Calculated properties

Task: estimate the DFT-r2SCAN result for Ni3V2O8 in #2.
Answer: magnetic moment 0.31 μB/atom

Task: estimate the AM05 result for α-Sr2VO4 (biaxial ε∥ = +2.4%, (100) plane).
Answer: magnetic moment 0.12 μB/atom

Task: estimate the rMS-RPBEl result for Fe2Bi2O7 in #12.
Answer: magnetic moment 0.55 μB/atom

Q: What does DFT-r2SCAN give for K2CuF2Br2 in #12?
A: The magnetic moment is 0.14 μB/atom.

Task: estimate the DFT (LDA) result for MnPtCoNi5 in #123.
Answer: magnetic moment 0.95 μB/atom

Q: What does DFT-r2SCAN give for RuAlCl6 in #166 (uniaxial [0001] strain of +2%) (remark: not the ground state)?
A: The magnetic moment is 0.00 μB/atom.

Q: What does DFT-PBEsol give for Cr2FeCoAl8 in #139 (remark: not the ground state)?
A: The magnetic moment is 0.36 μB/atom.

Task: estimate the DFT-r2SCAN result for NbIrCo4 in #216.
Answer: magnetic moment 1.25 μB/atom

Task: estimate the HLE17 result for SrMoF6 in #149 (biaxial ε∥ = -0.8%, (11-20) plane).
Answer: magnetic moment 0.25 μB/atom

Q: What does r²SCAN+SOC give for LaTi2GaC in P4/mmm?
A: The magnetic moment is 0.29 μB/atom.

Q: What does DFT-HSE06 give for D03 Fe3Si (uniaxial [110] strain of -2.4%)?
A: The magnetic moment is 2.04 μB/atom.
In experiments on unstrained Fe3Si (D0_3 (AlFe3 type), Fm-3m), the saturation moment per atom is 1.21 μB (6.5 K).

Task: estimate the DFT-HSE06 result for Mn2YBiO6 in R3 (on the lattice of Mg2YBiO6).
Answer: magnetic moment 0.80 μB/atom

Task: estimate the AK13 result for NiPbF6 in #148.
Answer: magnetic moment 0.25 μB/atom

Task: estimate the vdW-DF result for TaVPt6 in #65 (ε_biax = +2.4% in the (001) plane, all other strains zero).
Answer: magnetic moment 0.13 μB/atom

Task: estimate the TPSS result for VNi2Si2 in #139 (lattice fixed to that of TaNi2Si2).
Answer: magnetic moment 0.21 μB/atom

Task: estimate the DFT-HSE06 result for NiCN2 in #166 (biaxial ε∥ = -1.5%, (0001) plane).
Answer: magnetic moment 0.00 μB/atom

Q: What does DFT-r2SCAN give for ZrVBi in I4/mmm?
A: The magnetic moment is 0.25 μB/atom.

Task: estimate the DFT-PBEsol result for NiPd5 in #189 (remark: doubtful: two programs disagree under PBEsol).
Answer: magnetic moment 0.44 μB/atom

Task: estimate the LC-ωPBE result for MoBr3 in #12 (lattice fixed to that of MoCl3).
Answer: magnetic moment 0.00 μB/atom

Q: What does DFT-PBEsol give for Y2Ti3MnAl4C2 in Fmmm (remark: not the ground state)?
A: The magnetic moment is 0.13 μB/atom.

Task: estimate the DFT-PBEsol result for CrF3 in #167.
Answer: magnetic moment 0.75 μB/atom

Task: estimate the r²SCAN+rVV10 result for CrSnO2 in #194 (biaxial ε∥ = -0.75%, (11-20) plane).
Answer: magnetic moment 0.74 μB/atom

Task: estimate the DFT-PBEsol result for Zn3CoN in #123 (uniaxial [001] strain of -2%).
Answer: magnetic moment 0.10 μB/atom

Task: estimate the HISS result for CoPt2Ni in #123.
Answer: magnetic moment 1.10 μB/atom